DFT results

HfTa2Pt2S10 (C2/m), +0.75% biaxial strain in the (100) plane; r²SCAN+D3(BJ); longest distance from Pt to its first shell of neighbours: 2.413 Å; strain normal to the (100) plane: -0.573 %